We ran revPBE+D3 on CsLiSO4 [Pnma, no. 62] and found that its heat of formation is -1.9 eV atom⁻¹.
When NdAlO3 [R-3c, no. 167] is calculated with PBE+D3, the electronic dielectric constant is 4.56.
We ran RPBE on ErCl3 [C2/m, no. 12] and found that its lattice constant a is 7.024 Å, its b-axis length is 12.161 Å, its cell parameter along the c axis is 7.654 Å and its lattice angle β is 107.58 deg.
When NaMgF3 [Pnma, no. 62] is calculated with r²SCAN0, the isotropic shear modulus is 49.0 GPa, the E (polycrystalline average) is 122 GPa, the Poisson's ratio (polycrystalline average) is 0.248, the stiffness matrix element C11 is 156 GPa, the stiffness matrix element C12 is 45.3 GPa and the stiffness matrix element C13 is 57.5 GPa. When NaMgF3 (Pnma) is measured, the shear modulus is 46.7 GPa (orthorhombic perovskite, single crystal, 298 K, isotropic average).